Computed values

Formula & Space group & Method & Result \\
\hline
Ca2RhZn3 & P63/mmc & r2SCAN meta-GGA & states at the Fermi level per eV per atom of its element (Ca 3d) 0.54; states at the Fermi level per eV per atom of its element (Rh 4d) 0.59; states at the Fermi level per eV per atom of its element (Zn 3d) 0.011 \\
Cs₃BiF₇ & No. 8 & r2SCAN meta-GGA & electrons per atom (filled shells, Cs 5p) 5.9; band centre from the valence band top (filled shells, Cs 5p) -6.57 eV; electrons per atom (filled shells, Bi 6s) 1.5; band centre from the valence band top (filled shells, Bi 6s) -8.11 eV; electrons per atom (filled shells, Bi 6p) 0.9; band centre from the valence band top (filled shells, Bi 6p) -4.58 eV \\
Y₂InAl & No. 123 & r2SCAN meta-GGA & field gradient Vzz (Al) -0.13 ×10²¹ V/m²; field gradient's asymmetry (Al) 0.00; quadrupole coupling size (Al) 0.465 MHz; highest NQR line (Al) 0.140 MHz \\
MgMo₂O₂(PO₄)₂ & No. 1 & HSE06 hybrid DFT & calculated band gap 1.61 eV \\